First-principles data

Crystal	Symmetry	Case	Method	Remark	Result
a Si dangling bond (backed by two Si and one O) near the interface of SiO2 on Si(001)	-	1.2 Å into the Si from interface 1, total charge 0, reaction: Si• + HCl → Si-Cl + H	HISS	one path at one site in one model; the released atom ends up bonded, not free; an end point may not be fully relaxed; the path dips below its start; the path dips below its end; not checked against measurements	reaction energy (final less initial state) -0.83 eV
LaAuGe	P63mc	r2SCAN structure	PBEsol	-	product ρλ of resistivity and mean free path (constant mean free path, along a) 56.1 ×10⁻¹⁶ Ω m²; product ρλ of resistivity and mean free path (constant mean free path, along c) 130 ×10⁻¹⁶ Ω m²; product ρλ of resistivity and mean free path (constant mean free path, from the conductivity's mean over directions) 69.2 ×10⁻¹⁶ Ω m²
the gas-phase reaction HfCl4(NHMe2) → HfCl4 + HNMe2	-	-	r²SCAN-D4//PBE0-D3(BJ)	not checked against measurements	bond dissociation enthalpy at 298 K 101.2 kJ/mol
rearranged amorphous SiO2 with free OH groups after adsorption of 4.1 HF/nm²	-	1.45 nm² cell	r²SCAN+rVV10	a rebuilt layer, which a real surface needn't reach; one patch of a glass that a learned potential made	highest occupied level of the slab's upper half (relative to vacuum) -8.58 eV; lowest unoccupied level of the slab's upper half (relative to vacuum) -2.12 eV
glassy Ga2O3	-	Ga atom (bonded to 5 O at 1.82 to 2.23 Å), defect-free, quenched sample 3	r2SCAN	such values missed their lab check; a learned potential made the glass	quadrupole coupling C_Q of ⁷¹Ga -20.3 MHz; field-gradient asymmetry η 0.49
α-AlF3(01-12) at its fivefold site	-	reaction Al(CH3CN)* + 3 F* → Al vacancy + AlF3(CH3CN)(g) at a top Al atom (originally bonded to 5 F), 1.92 nm² cell	HSE06-D3(BJ)//r²SCAN+rVV10	not checked against measurements	desorption energy of the etch product 5.67 eV
gas-phase bond cleavage in SiHFClI⁻ yielding SiHFI + Cl⁻	-	-	ωB97M-V//ωB97X-D3(BJ)	not checked against measurements	dissociation energy at 0 K 1.98 eV
aqueous cleavage of the Si-F bond of SiF3-F by HO2⁻ (keeping its O-O bond)	-	3 further explicit waters, etchant at 1 mol/L, an alternative to the lowest path found, associative path	ωB97M-V/C-PCM//B3LYP-D4	this method missed its lab check; rough, as a constrained structure stands in for a saddle	Gibbs energy barrier at 25 °C (largest rise from the reactants or any minimum reached first) 72.8 kJ/mol
the reaction CH3NHC* → CH2NHC* + H* on Ru(10-11)	-	-	RPBE//rev-vdW-DF2	not checked against measurements	reaction energy (each species adsorbed separately) 0.25 eV
loss of one F atom from adsorbed AlHF to the Al/Ir-terminated IrAl(110) surface, leaving AlH* and F*	-	-	harmonic transition-state theory on optB88-vdW//rev-vdW-DF2	the same calculation in rev-vdW-DF2 missed its lab check on barriers	log10 of the backward rate constant in s⁻¹ (300 °C, per site at unit coverages) 11.8
the first intermediate in the aqueous oxidation of the Si-Si bond of Si(OH)3-SiH3 (a cluster model of silicon) by H2O2	-	2 further explicit waters, etchant at 1 mol/L, multistep oxidation; at this point: adduct	ωB97M-V/SMD//B3LYP-D4	-	Si-Si Wiberg bond order (bond to the leaving group) 0.83; intrinsic atomic orbital charge on the central Si 1.53 e; intrinsic atomic orbital charge on the leaving Si 0.27 e
clean W(110) single-crystal surface	-	ordered monolayer of the phosphonic acid C4H11O3P (R-PO(OH)2 → RPO3H* + ½ H2, R = butyl), 3.54 molecules per nm², 1 per cell	rev-vdW-DF2	not checked against measurements	reaction energy per molecule (from the uncoated surface and the gas, negative if favourable) -2.94 eV; reaction energy per area (from the uncoated surface and the gas, negative if favourable) -10.4 eV/nm²; work function of the uncoated surface 5.10 eV
elementary step CH2CCHCCH* → CH2CCHC* + CH* on NiSi(111) with mixed Ni/Si termination	-	-	rev-vdW-DF2	not checked against measurements	reaction energy (each species adsorbed separately) 0.50 eV
amorphous In-Ga-Zn oxide (In:Ga:Zn = 5:1:3)	-	In atom (bonded to 6 O; 3.92 Å from the defect) at interstitial H (charge -1; as H on metal; nearest metals Zn at 1.7 Å, In at 1.9 Å, In at 2.9 Å, Zn at 3.1 Å and In at 3.5 Å)	LAK on r²SCAN geometries	such values missed their lab check, which had only other elements; a learned potential made the glass; usually not the lowest form at this charge; includes a lasting rearrangement of the glass	quadrupole coupling C_Q of ¹¹⁵In 133 MHz
diamond cubic Si	Fd-3m	interstitial H next to interstitial N, charge 0, C1 symmetry, local vibrational mode: the 3rd highest of 4	RPBE at r²SCAN's lattice	the structure may be metastable in r2SCAN	harmonic wavenumber (64-site cell, one k-point) 1027 cm-1
Langmuir–Hinshelwood step Pt(CH2CHCH2)* + H* → Pt* + CH3CHCH2* over Si-terminated PtSi(011) (b < a < c cell)	-	-	harmonic transition-state theory on rev-vdW-DF2	this method missed its lab check on barriers; the saddle is mainly another motion than the bond's breaking	log10 of the forward rate constant in s⁻¹ (200 °C, per site at unit coverages) -3.5; log10 of the forward rate constant in s⁻¹ (300 °C, per site at unit coverages) -0.5; log10 of the forward rate constant in s⁻¹ (400 °C, per site at unit coverages) 1.5; log10 of the backward rate constant in s⁻¹ (300 °C, per site at unit coverages) 3.8